Simulation summary

When zinc-doped ZrO2, antipolar orthorhombic phase (Pbca), 3.12% of cation sites doped, 1.56% of oxygen sites vacant as compensation (on a (111) polar-phase template at -2% epitaxial strain, in its own energetically favored orientation, one Zr31ZnO63 quasirandom configuration) is calculated with r2SCAN+rVV10, the average Bader charge per Zn atom is 1.37 e, the average Bader charge per Zr atom is 2.68 e and the average Bader charge per O atom is -1.34 e. We ran r2SCAN+rVV10 on wurtzite ZnO with 8.33% Cd on the cation sublattice ((0001) film, in-plane biaxial strain +3%, a single quasi-random Zn44Cd4O48 configuration) and found that its average Bader charge per Zn atom is 1.29 e, its average Bader charge per Cd atom is 1.22 e and its average Bader charge per O atom is -1.28 e.